Calculated properties

Calculations on the Mg2YNi(001) surface (space group Cmcm) (12.3 Å film) with LDA yield a density of electronic states g(E) within roughly 0.2 eV on either side of the Fermi level of 0.572 states/eV per atom.